ωB97X-D3(BJ) gives the ligand-exchange reaction ZrF4 + Al(N(CH3)2)3 → Zr(N(CH3)2)F3 + Al(N(CH3)2)2F in the gas phase a Zr-F distance (reacting bond in the first reactant) of 1.90 Å, a Zr-F Mayer bond order (reacting bond in the first reactant) of 0.92, a Hirshfeld charge on the Zr in the first reactant of 1.06 e, a Al-N distance (reacting bond in the second reactant) of 1.78 Å, a Al-N Mayer bond order (reacting bond in the second reactant) of 1.11 and a Hirshfeld charge on the Al in the second reactant of 0.58 e.